1. tetragonal NaBH₄ (No. 137), interstitial lithium (Liᵢ): HSE06 (remark: further charges may be stable) (0/+1) donor level above the valence band 6.35 eV, (0/+1) donor level below the conduction band 1.27 eV